Calculated properties

Compound; Symmetry; System; Functional; Remark; Result
a Si dangling bond (backed by three N) near the interface of SiO2 on Si3N4 (model 2); -; 2.3 Å into the amorphous Si3N4 from interface 1; r2SCAN; "one site in one model; shallow levels aren't counted"; "stable charge with the Fermi level at the VBM of amorphous Si3N4 1 e; stable charge with the Fermi level at the CBM of amorphous Si3N4 -1 e"
ZrO2 in the tetragonal P42/nmc phase with 9.38% silicon substitution on the cation sublattice; -; zero stress, one Zr29Si3O64 special quasirandom structure (SQS); r2SCAN+rVV10; the tetragonal cell is distorted, and is tetragonal only on average; density 5.839 g/cm³
SiC (4H polytype, (0001) surface, one H bound to each top Si); -; reaction Si-H* + Ru(EtCp)2 → Si-Ru(EtCp)* + EtCpH (Ru(EtCp)2 = bis(ethylcyclopentadienyl)ruthenium), lateral cell area: 0.98 nm²; r2SCAN+rVV10; "not checked against measurements; on the hexagonally stacked one of this polytype's two terraces"; reaction energy (from the separated reactants to the separated products) 1.59 eV
gas-phase dissociative ionization e⁻ + acac → CH3CCHC(O)CH3⁺ + O + 2 e⁻; -; parent molecule: the neutral radical of the acetylacetonato ligand; B2GP-PLYP-D3(BJ)//ωB97X-D3(BJ); not checked against measurements; thermochemical threshold energy at 0 K 12.77 eV
loss of Br from Al(N(CH3)2)Br* to form Al(N(CH3)2)* and Br* on the mixed Al/Sc termination of Al3Sc(111); -; -; r2SCAN+rVV10//rev-vdW-DF2; this method puts whole depositions too far uphill; reaction energy (each species adsorbed separately) 0.15 eV
SnO2 (tetragonal, P42/mnm) with 6.25% P occupancy of the Sn site (1.7×10²¹ cm⁻³); -; periodically doped with neutral impurities, r2SCAN cell parameters from before doping, excluding SOC; HSE06 on r2SCAN geometries; "this method missed its lab check; the Fermi level is uncertain"; "Fermi level above the valence band edge 3.912 eV; rise of the absorption edge 1.321 eV"
formation of cyclo[C(CHCH)CHCHCHCH]* and H* from cyclo[C(CHCH2)CHCHCHCH]* on the Ni(111) facet; -; -; optB88-vdW//rev-vdW-DF2; not checked against measurements; reaction energy (each species adsorbed separately) 0.05 eV
wurtzite OZn; P6_3mc, hexagonal; Co at an interstitial site, growth conditions chosen to minimise the dopant's formation energy, Co chemical potential 0 eV referenced to the element; r2SCAN with HSE06 band edges; "a lower state may be missing; an unsure finite-size correction; not checked against measurements"; formation energy with Fermi level at valence band top (charge +3) -1.20 eV
cleavage of the Si–Si bond in the Si cluster model Si(SiH3)F2-SiH3 by aqueous OH⁻; -; associative pathway, 3 additional explicit waters, etchant concentration 1 mol/L; r2SCAN-D4/SMD//B3LYP-D4; this method missed its lab check; "Gibbs energy barrier at 25 °C (largest rise from the reactants or any minimum reached first) 40.4 kJ/mol; log10 of the Eyring rate per bond in s⁻¹ (25 °C, 1 mol/L of etchant) 5.7"
70° asymmetric grain boundary (10 -6 -4 1)/(8 -6 -2 -9) containing C solute atoms in close-packed hexagonal Ru; -; lowest-energy structure located, 7.94 solutes per nm²; r2SCAN; the solute changed the boundary's structure; "shortest C-Ru distance 1.94 Å; mean Bader charge of the C solute atoms -0.80 e; mean Voronoi volume of the C solute atoms 9.9 Å³"
gas-phase reaction WOBr4 → WBr4 + O; -; -; a collision-limit estimate on ωB97M(2)//PBE0-D3(BJ); not checked against measurements; "log10 of an upper bound on the high-pressure rate constant in s⁻¹ (200 °C) -47.5; log10 of an upper bound on the high-pressure rate constant in s⁻¹ (300 °C) -36.3; log10 of an upper bound on the high-pressure rate constant in s⁻¹ (400 °C) -28.4"
clean amorphous InGaZnO4 surface; -; lateral cell area of 1.16 nm²; HSE06//r2SCAN+rVV10; one patch of a glass that a learned potential made; "highest occupied level of the slab (relative to vacuum) -8.01 eV; lowest unoccupied level of the slab (relative to vacuum) -4.99 eV"
PtSi; Pnma, orthorhombic; vacancies created by randomly removing Si atoms, Si-site fraction 24%, overall site fraction 12.0/100; r2SCAN on PBEsol geometries; "the perfect host distorts too; a cell changed shape, which a film might not allow"; density of states at the Fermi level 0.29 states/(eV atom)
bridged organosilica glass (SiCOH) with 25% CH2 and 75% O bridges (simulated as Si32C16O48H32); -; reaction Si-O + HCl → Si-Cl + H-O of one molecule with one Si-O bond, one site picked for a low-lying TS, d(Si–O) = 1.63 Å, ∠Si–O–Si = 130°, attacked Si bound to 3 O + 1 C, leaving O to 2 Si; r2SCAN+rVV10; "the glass is a bond-switching model; rough, as the saddle's unstable mode wasn't resolved; the attacked bond doesn't fully break"; zero-point correction to the transition-state energy (relative to the free gas and the empty glass) 0.10 eV
gas-phase ion-pair formation e⁻ + SnMe4 → SnMe3⁺ + CH3⁻ + e⁻; -; -; r2SCAN-D4//ωB97X-D3(BJ); not checked against measurements; thermochemical threshold energy at 0 K 9.23 eV
amorphous In-Ga-Zn-O (In:Ga:Zn = 2:1:1); -; "O atom (bonded to 2 In and 1 Zn; to 3 In and 1 Zn without the defect; 3.67 Å from the defect) at interstitial H (charge -1; as a hydroxyl; nearest metals Zn at 2.5 Å, Zn at 2.6 Å, Ga at 2.7 Å, In at 2.8 Å and Ga at 3.0 Å)"; r2SCAN; "such values missed their lab check; a learned potential made the glass; the structure isn't a minimum in HSE06; metals trap two of the electrons, and in HSE06 such forms are almost never as stable as charge +1; includes a lasting rearrangement of the glass"; "quadrupole coupling C_Q of ¹⁷O -2.45 MHz; field-gradient asymmetry η 0.79"
CH2N adsorbed on Si-terminated C49-TiSi2(021) (axes a < c < b); -; -; optB88-vdW//rev-vdW-DF2; the same calculation in rev-vdW-DF2 missed its lab check; formation energy (against CH4(g), NH3(g) and H2(g)) 0.59 eV
gaseous CH2CH2SH; -; -; ωB97M-V//ωB97X-D3(BJ); not checked against measurements; adiabatic ionization energy (the cation is rearranged) 6.64 eV
surface reaction SiClF* → SiF* + Cl* on the Si-terminated IrSi(011) surface (axes b < a < c); -; -; harmonic transition-state theory on RPBE//rev-vdW-DF2; -; "log10 of the forward rate constant in s⁻¹ (200 °C) 8.7; log10 of the forward rate constant in s⁻¹ (300 °C) 9.4; log10 of the forward rate constant in s⁻¹ (400 °C) 9.9; log10 of the backward rate constant in s⁻¹ (300 °C, per site at unit coverages) 8.2"
freestanding ZrO2 membrane with (110) faces and 8 cation layers, derived from the polar oIII polymorph (Pca2_1); -; polar axis along c, 1 NH3 adsorbed on each surface per 37 Å² cell; r2SCAN+rVV10; not checked against measurements; "mean cation Bader charge in cation layer 1 (counted from the surface, mean of both faces) 2.64 e; mean cation Bader charge in cation layer 2 (counted from the surface, mean of both faces) 2.66 e; mean cation Bader charge in cation layer 3 (counted from the surface, mean of both faces) 2.68 e; mean cation Bader charge in cation layer 4 (counted from the surface, mean of both faces) 2.68 e"
aqueous cleavage of the Si-O bond of Si(OH)-O at a corner of the cage Si4O6, whose other corners bear H (a cluster model of SiO2) by HF; -; associative pathway, 3 additional explicit waters, etchant concentration 1 mol/L; PBE0-D3(BJ)/SMD//B3LYP-D4; this method missed its lab check; "Gibbs energy barrier at 25 °C (largest rise from the reactants or any minimum reached first) 44.6 kJ/mol; log10 of the Eyring rate per bond in s⁻¹ (25 °C, 1 mol/L of etchant) 5.0"
cubic AsB; -; Ni substituting for B, 1 × 10^20 defects per cm^3, each with charge -1 and 2 unpaired electrons, no phonon scattering by free carriers; PBEsol (partly with r2SCAN force constants) + T-matrix and Boltzmann transport; "the same calculation in r2SCAN missed its lab check on dopants that give free carriers; leaves out scattering by the defect's spin or reorientation; from a small supercell, whose images affect the defect strongly; sensitive to a small gap between the defect's levels"; "lattice thermal conductivity at 300 K (free paths limited by boundaries to 20 nm) 16.7 W/(m K); lattice thermal conductivity at 300 K (free paths limited by boundaries to 100 nm) 38.9 W/(m K); lattice thermal conductivity at 300 K (free paths limited by boundaries to 1000 nm) 61.8 W/(m K)"
a shorted capacitor of polar (Pca21) Hf0.5Zr0.5O2 (001) between W(110) electrodes; -; 8 cation planes thick, ordered alloy, bcc W strained to fit the film, abrupt single-domain model, polarization counted from cubic fluorite, with Ti in place of all the outermost cations at its top interface; TASK on r2SCAN+rVV10 geometries; "not checked against measurements; such voltages were far off in lab checks, mostly with the wrong sign"; built-in voltage (top electron barrier minus bottom, at zero displacement field) 0.11 V
amorphous InGaZn4O7 capped with amorphous Al2O3; -; "Zn atom (bonded to 4 O at 1.92 to 2.15 Å; 6.9 Å into the amorphous InGaZn4O7 from the interface) in a stack"; HSE06 ΔSCF; "atoms' shifts narrowly missed their lab check; one small model of the interface"; core-level Zn 2p binding-energy shift (relative to the mean line inside the amorphous InGaZn4O7) -0.32 eV
gaseous HfCl2(OiPr); -; name: dichloro(isopropoxo)hafnium; binary-encounter-Bethe (BEB) theory on Hartree-Fock orbitals with an ωB97M-V threshold; "not checked against measurements; Hartree-Fock's electronic state may differ from DFT's"; "total electron-impact ionization cross section at 8 eV 0.121 Å²; total electron-impact ionization cross section at 10 eV 0.451 Å²; total electron-impact ionization cross section at 12 eV 0.732 Å²; total electron-impact ionization cross section at 15 eV 2.43 Å²; total electron-impact ionization cross section at 20 eV 6.79 Å²; total electron-impact ionization cross section at 30 eV 12.9 Å²"
(11-21)[1-100] symmetric tilt grain boundary in AlB2-type TiB2; -; -; PBEsol + Landauer transport; the same calculation in r2SCAN missed its lab check on pure metals' clean boundaries; "specific resistance 3.49 fΩ m²; mean electron reflection probability 54.1 %; Landauer conductance per area 0.1548 ×10¹⁵ S/m²"
the gas-phase ion-pair formation e⁻ + CrO2F → CrO2⁺ + F⁻ + e⁻; -; -; PBE0-D3(BJ)//ωB97X-D3(BJ); "not checked against measurements; the double hybrid and the other functionals disagree"; thermochemical threshold energy at 0 K 11.41 eV
the gas-phase dissociation Mo(CO)2(PF3) → Mo(CO)2 + PF3; -; -; ωB97M-V//ωB97X-D3(BJ); "not checked against measurements; a ground state's spin is unsure"; bond dissociation energy at 0 K 2.31 eV
beta-N4Si3; P6_3/m, hexagonal; Sb substituting for Si, charge-state-specific ground-state geometry; DD-r2SCAN; not checked against measurements; "lowest principal value of the elastic dipole (positive if it expands the crystal) (charge -1, Fermi level at the valence band top) 6.1 eV; middle principal value of the elastic dipole (positive if it expands the crystal) (charge -1, Fermi level at the valence band top) 7.2 eV; highest principal value of the elastic dipole (positive if it expands the crystal) (charge -1, Fermi level at the valence band top) 30.0 eV"
S-site Br in free-standing 1T-PtS2 single layer; -; -; HSE06; such sites, shapes and spins missed their lab check; "net spin moment (charge +1) 0.0 μB; distance from the Br atom to its nearest neighbour, Pt (charge +1) 2.61 Å; Bader charge of the Br atom (charge +1) -0.17 e; net spin moment (charge 0) 1 μB; distance from the Br atom to its nearest neighbour, Pt (charge 0) 2.57 Å; Bader charge of the Br atom (charge 0) -0.24 e"
amorphous In-Ga-Zn oxide (In:Ga:Zn = 3:1:2); -; "Zn atom (bonded to 4 O; 3.43 Å from the defect) at interstitial H (charge -1; as H on metal; nearest metals In at 1.8 Å, In at 2.0 Å, In at 2.8 Å, In at 3.0 Å and In at 3.4 Å)"; HSE06 on r2SCAN geometries; "such values missed their lab check; a learned potential made the glass; usually not the lowest form at this charge; includes a lasting rearrangement of the glass"; quadrupole coupling C_Q of ⁶⁷Zn 13.4 MHz
dissociation of gas-phase (CF3)2CO⁺ into CF3C(O)CF2⁺ and F; -; parent molecule: hexafluoroacetone; ωB97M-V//ωB97X-D3(BJ); not checked against measurements; dissociation energy at 0 K 2.99 eV